non-crystalline Ga-Zn oxide of metal composition Ga:Zn = 1:5, Ga atom (bonded to 4 O; 3.13 Å from the defect) at an O vacancy (charge +2; the missing O was bonded to 1 Ga and 2 Zn; nearest metals Zn at 2.2 Å, Zn at 2.3 Å, Ga at 2.7 Å, Ga at 3.1 Å and Zn at 3.3 Å) by r2SCAN meta-GGA (remark: such values missed their lab check; a learned potential made the glass; includes a lasting rearrangement of the glass) => nuclear quadrupole coupling constant C_Q of ⁷¹Ga -10.1 MHz, EFG asymmetry parameter η 0.77
non-crystalline In-Ga oxide of metal composition In:Ga = 2:1, Ga atom (bonded to 4 O at 1.82 to 1.94 Å) (the higher in coupling of 2 such), no defects, quench #5 by HSE06 on r2SCAN geometries (remark: such values missed their lab check; a learned potential made the glass) => nuclear quadrupole coupling constant C_Q of ⁷¹Ga 27.9 MHz
non-crystalline Ga-Zn oxide of metal composition Ga:Zn = 1:2, Ga atom (bonded to 4 O at 1.80 to 1.88 Å) (the 2nd highest in coupling of 3 such), no defects, quench #4 by HSE06 on r2SCAN geometries (remark: such values missed their lab check; a learned potential made the glass) => nuclear quadrupole coupling constant C_Q of ⁷¹Ga 15.0 MHz
non-crystalline In-Ga oxide of metal composition In:Ga = 1:5, Ga atom (bonded to 5 O; 3.54 Å from the defect) at an O vacancy (charge +2; the missing O was bonded to 1 In and 2 Ga; nearest metals Ga at 2.1 Å, In at 2.3 Å, Ga at 3.1 Å, Ga at 3.5 Å and In at 3.6 Å) by HSE06 on r2SCAN geometries (remark: such values missed their lab check; a learned potential made the glass) => nuclear quadrupole coupling constant C_Q of ⁷¹Ga 18.3 MHz
amorphous In-Ga-Zn oxide (In:Ga:Zn = 2:3:1), Ga atom (bonded to 4 O; 2.52 Å from the defect) at an O vacancy (charge +2; the missing O was bonded to 1 In and 2 Ga; nearest metals In at 2.0 Å, Ga at 2.3 Å, Ga at 2.5 Å, Ga at 3.5 Å and Ga at 3.7 Å) by LAK on r2SCAN geometries (remark: such values missed their lab check; a learned potential made the glass; includes a lasting rearrangement of the glass) => nuclear quadrupole coupling constant C_Q of ⁷¹Ga 21.4 MHz
amorphous mixed oxide of indium, gallium and zinc in the atomic proportions 2:1:2, Ga atom (bonded to 4 O at 1.81 to 1.92 Å), no defects, quench #5 by r2SCAN meta-GGA (remark: such values missed their lab check; a learned potential made the glass; the sign means little, as η is near 1) => nuclear quadrupole coupling constant C_Q of ⁷¹Ga 19.0 MHz, EFG asymmetry parameter η 0.90
amorphous In-Ga-Zn oxide (In:Ga:Zn = 1:4:1), Ga atom (bonded to 6 O; 3.73 Å from the defect) at an O vacancy (charge 0; the missing O was bonded to 1 In, 2 Ga and 1 Zn; nearest metals Ga at 1.5 Å, Zn at 1.8 Å, In at 2.3 Å, Ga at 2.8 Å and Zn at 3.1 Å) by HSE06 on r2SCAN geometries (remark: such values missed their lab check; a learned potential made the glass) => nuclear quadrupole coupling constant C_Q of ⁷¹Ga 23.5 MHz
non-crystalline In-Ga oxide of metal composition In:Ga = 1:1, Ga atom (bonded to 4 O; 2.42 Å from the defect) at interstitial H (charge +1; as a hydroxyl; nearest metals Ga at 2.4 Å, In at 2.6 Å, In at 2.6 Å, In at 2.7 Å and In at 2.9 Å) by HSE06 on r2SCAN geometries (remark: such values missed their lab check; a learned potential made the glass) => nuclear quadrupole coupling constant C_Q of ⁷¹Ga 11.8 MHz